Calculated properties

1. bare (0001) face of cobalt, MoCl5 adsorbed on a full inhibitor layer of aniline (bound by aniline → C6H6N* + ½ H2; 2.0 per nm²), A = 1.47 nm² per cell: optB88-vdW//r2SCAN+rVV10 (remark: not checked against measurements; the inhibitors move aside, over an unknown barrier) molecular ΔE_ads (negative for binding) -3.27 eV
2. bare W(110), dichlorobis(cyclopentadienyl)hafnium adsorbed on a full inhibitor layer of aniline (bound by aniline → C6H6N* + ½ H2; 2.0 per nm²), 1.48 nm² cell: optB88-vdW//r2SCAN+rVV10 (remark: not checked against measurements) molecular ΔE_ads (negative for binding) -1.09 eV